Compound; Case; Functional; Remark; Result
freestanding (111)-oriented monoclinic ZrO2 (P21/c) thin film with a thickness of 2 cation layers; 4 H2O(ads) per side per cell, cell area 49 Å²; HSE06 on r2SCAN+rVV10 geometries; "not checked against measurements; sensitive to the arrangement of H"; "magnitude of the difference between its faces' vacuum levels 0.02 eV; change in ionisation energy from the bare film (from the bulk band edge, mean of both faces) -0.73 eV"
free-standing (110) slab of polar orthorhombic (Pca21) HfO2 with 8 cation layers; polar axis ∥ c, double-sided H2O adsorption at 3 per 36 Å² per face; LDA on r2SCAN+rVV10 geometries; "not checked against measurements; sensitive to the arrangement of H"; magnitude of the difference between its faces' vacuum levels 0.01 eV
free-standing (010) slab of polar orthorhombic (Pca21) Hf0.5Zr0.5O2 with 6 cation layers; polar axis along c, alternating Hf and Zr planes, 1 HF adsorbed per 27 Å² surface cell on each side; r2SCAN on r2SCAN+rVV10 geometries; "not checked against measurements; sensitive to the arrangement of H"; magnitude of the difference between its faces' vacuum levels 0.00 eV
a free-standing (001) film of 6 cation layers cut from brookite (Pbca) TiO2; indexed on a 9.2 × 5.4 × 5.1 Å cell, with 2 HF taken up on each face per 50 Å² cell; LDA on r2SCAN+rVV10 geometries; "not checked against measurements; sensitive to the arrangement of H"; magnitude of the difference between its faces' vacuum levels 0.00 eV